| compound | space group | functional | result |
|---|---|---|---|
| La6Al3GaGe2 | C2 | r2SCAN | mean atomic volume 28.3 Å^3/atom |
| Ba4SbICl4 | Cm | r2SCAN | mean atomic volume 39.0 Å^3/atom |
| MgAg2SnSe4 | I-42m | PBEsol | compression modulus 52 GPa |
| RbAcS2 | P63/mmc | SevenNet-0 (machine-learned potential) | E_form -1.89 eV atom⁻¹ |